According to rev-vdW-DF2, a sheet of TaS2 (untwisted bilayer, S over a subsurface S site of the other layer) has a density of electronic states g(E) within roughly 0.2 eV on either side of the Fermi level of 0.516 states/eV per atom and an interlayer binding energy of the bilayer of 0.431 J/m^2. At the DFT-LDA level, a sheet of NbSeTe (double layer, 180° relative rotation, Se facing a hollow of the other layer) shows a density of electronic states g(E) within roughly 0.2 eV on either side of the Fermi level of 0.966 states/eV per atom and an interlayer binding energy of the bilayer of 0.363 J/m^2. At the PBE+D3 level, a sheet of InPN2 (two monolayers stacked with a 180° twist, nitrogen above nitrogen) shows a density of electronic states g(E) within roughly 0.2 eV on either side of the Fermi level of 0.212 states/eV per atom. According to r²SCAN, a sheet of B2CTe has a density of electronic states g(E) within roughly 0.2 eV on either side of the Fermi level of 0.238 states/eV per atom. At the PBE+D3(BJ) level, a sheet of PbTl2GeTe2 shows a density of electronic states g(E) within roughly 0.2 eV on either side of the Fermi level of 0.054 states/eV per atom. At the PBE+D3(BJ) level, a sheet of TiSSe (parallel bilayer, Se-on-Ti stacking) shows a density of electronic states g(E) within roughly 0.2 eV on either side of the Fermi level of 0.248 states/eV per atom and an interlayer binding energy of the bilayer of 0.440 J/m^2. At the DFT-LDA level, a sheet of B2S2Te (bilayer, parallel stacking, S over S) shows a density of electronic states g(E) within roughly 0.2 eV on either side of the Fermi level of 0.313 states/eV per atom. According to GGA-PBE, a sheet of HfSeTe (bilayer, 180° twist, Te on top of Hf) has a density of electronic states g(E) within roughly 0.2 eV on either side of the Fermi level of 0.219 states/eV per atom. According to DFT-LDA, a sheet of SnTe2 (untwisted bilayer, Te over a subsurface Te site of the other layer) (remark: doubtful) has a density of electronic states g(E) within roughly 0.2 eV on either side of the Fermi level of 0.565 states/eV per atom. At the DFT-LDA level, a sheet of SbGaSe2Te (two layers, turned 180°, Se over Se) shows a density of electronic states g(E) within roughly 0.2 eV on either side of the Fermi level of 0.160 states/eV per atom. According to DFT-LDA, a sheet of NbS2 (two layers, parallel, S over Nb) has a density of electronic states g(E) within roughly 0.2 eV on either side of the Fermi level of 0.845 states/eV per atom. At the GGA-PBE level, a sheet of HfSTe (parallel bilayer, S-on-Te stacking) shows a density of electronic states g(E) within roughly 0.2 eV on either side of the Fermi level of 0.313 states/eV per atom.